Calculated properties

optB86b-vdW predicts that orthorhombic AlBiO3 in #55 has a mass per unit volume of 8.57 g/cm3 and an energy relative to competing phases of 26 meV per atom. As measured, AlBiO3 (perovskite, R3c) has a density of 8.201 g/cm³ (from unit-cell volume).

r²SCAN gives cubic ReTaBaNaO6 in #216 a heat of formation of -2.6 eV/atom.